DFT results

compound; space group; functional; result
KNaPrTaO₅; P4/nmm, #129; DFT-r2SCAN; "number of electrons in occupied 2p states per O atom 5.0; oxygen 2p band centre (filled states only, valence band top at zero) -1.95 eV"
LiNpAsO; P4/nmm, #129; DFT-r2SCAN; volume 17 Å^3/atom
HfNi₂Pd; P4/mmm, #123; DFT-r2SCAN; "first-neighbor distance r(Hf–Ni) 2.67 Å; first-neighbor distance r(Ni–Pd) 2.67 Å"
Ba₃Rh₇Zn₂; R3̄m, #166; DFT-r2SCAN; volume 19 Å^3/atom